[DFT (PBEsol)] Sc8C3Se3O (space group R-3m), P substituting for C, 1 in 6: density of states N(E) averaged over approximately EF ± 0.4 eV = 0.416 states/eV per atom